First-principles data

Crystal, Method, Remark, Activation energy for adatom hopping along the easiest direction [eV]
a single F adatom on Rh(100), RPBE, the same calculation in r2SCAN+rVV10 missed its lab check on barriers, 0.182